[r²SCAN+rVV10] PbBrI [R-3m], neutral Pb self-interstitial (Pb_i), vs. pure elements, 24 atoms/cell: defect formation energy = 1.7 eV
[PET-OMat-S (machine-learned potential)] titanium tin telluride (Ti4SnTe8) [I-4m2], neutral Te-on-Ti antisite defect (Te_Ti), vs. pure elements, 26 atoms/cell: defect formation energy = 2.5 eV
[HSEsol] yttrium rhodium silicide (Y2RhSi3) [P6_3/mmc], Lu replacing Y (Lu_Y) (next to 12 Si), 1/8 substitution: density of states within about 0.4 eV of the Fermi level = 0.244 states/eV per atom
[r²SCAN] rhenium chromium oxide (ReCr2O6) [P4_2/mnm], (100) surface plane, 9.0 Å thick: mean distance to the nearest neighbour = 1.873 Å, distance between the film's outermost nuclei = 8.693 Å, shortest distance between two atoms = 1.782 Å
[PBEsol] magnesium indium bromide (MgInBr3) [Pnma], (001) surface plane, 7.6 Å thick: surface energy = 0.1 J/m2
[PBEsol] Ta6WCo5 intermetallic [Immm] (remark: not the ground state): volume = 14 Å³/atom
[PBEsol] strontium manganese phosphide (SrMnP) [P4/nmm], neutral Sr monovacancy (V_Sr), calculated in a cell of 24 atoms: density of states within about 0.4 eV of the Fermi level = 0.694 states/eV per atom, spin polarisation near the Fermi level = -23.24 %, net spin moment of the cell = 12.71 μB, largest spin moment on one atom = 1.543 μB
[LDA] niobium vanadium telluride (Nb3VTe8), Sb replacing Te (Sb_Te) (next to 2 Nb and 1 V) in a sheet, 12.5% Sb-doped (remark: not the ground state): density of states within about 0.4 eV of the Fermi level = 0.704 states/eV per atom, spin polarisation near the Fermi level = 3.98 %, net spin moment of the cell = 1.913 μB, largest spin moment on one atom = 1.148 μB
[HSE06] Ga2S2Te [I41md], Fe substituting for Ga, 1 in 16: substitution energy = 0.9 eV
[HSE06] Pd3NiGa4 intermetallic [R3], Au replacing Ni (Au_Ni), 1/4 substitution (remark: doubtful: it includes the strain energy of another functional's geometry): substitution energy = 0.0 eV
[r²SCAN+SOC] L12-ordered CuAu3: density of states within about 0.4 eV of the Fermi level = 0.289 states/eV per atom
[PBEsol] NbW2 intermetallic [Fd-3m], Y replacing Nb (Y_Nb), 1/8 substitution: substitution energy = -0.1 eV
[PBEsol] Nb3Au2, (110) film, about 10 Å thick, with Ti for the outermost Nb: net moment = 0.2 μB/atom
[BLYP] PdSeO3, neutral Pd monovacancy (V_Pd) in a sheet, vs. pure elements, 40 atoms/cell (remark: doubtful: it includes the strain energy of another functional's geometry): defect formation energy = 1.7 eV
[LDA] Hf4S5Se2Te [Cm], neutral Hf monovacancy (V_Hf) (next to 3 S, 1 Se and 2 Te), vs. pure elements, 24 atoms/cell (remark: doubtful: it includes the strain energy of another functional's geometry): defect formation energy = 5.0 eV
[PBEsol] rubidium mercury oxide (Rb4Hg2O) [C2/m]: energy of formation = -0.5 eV/atom
[PBEsol] Zn4Cd2Mg6Te9S3 [Pm]: volume = 29 Å³/atom
[BEEF-vdW] Ga8TeSe5S2 [P3m1], neutral S-on-Ga antisite defect (S_Ga) (site 7 of 8), calculated in a cell of 48 atoms: net spin moment of the cell = 0.910 μB, largest spin moment on one atom = 0.212 μB
[HSE06] TaNiGa, (110) film, about 12 Å thick: density of states within about 0.2 eV of the Fermi level = 0.401 states/eV per atom
[HSE06] strontium calcium tungsten nitride (SrCa2WN4) [Pmn2_1], neutral N monovacancy (V_N) (site 1 of 3), calculated in a cell of 32 atoms: calculated widest gap near the Fermi level = 1.736 eV, calculated gap between filled and empty levels = 1.039 eV, net spin moment of the cell = 1 μB, largest spin moment on one atom = 0.039 μB
[r²SCAN] WTi5Ge2Si2 [Cmmm], (100) surface plane, 7.1 Å thick: mean distance to the nearest neighbour = 2.605 Å, distance between the film's outermost nuclei = 5.937 Å, shortest distance between two atoms = 2.537 Å
[mBEEF] MnPdNiAu [I-4m2] (remark: doubtful): density of states within about 0.4 eV of the Fermi level = 0.645 states/eV per atom, largest spin moment on one atom = 4.081 μB
[r²SCAN+D3(BJ)+SOC] CaRhBi2 intermetallic [P4/nmm], (100) surface plane, 9.0 Å thick: density of states within about 0.2 eV of the Fermi level = 0.395 states/eV per atom
[PBEsol] hafnium zirconium vanadium nitride (HfZr2V2N5) [R-3m], neutral Hf-on-Zr antisite defect (Hf_Zr), calculated in a cell of 40 atoms (remark: doubtful): density of states within about 0.4 eV of the Fermi level = 0.440 states/eV per atom, spin polarisation near the Fermi level = 6.41 %, net spin moment of the cell = 0.521 μB, largest spin moment on one atom = 0.979 μB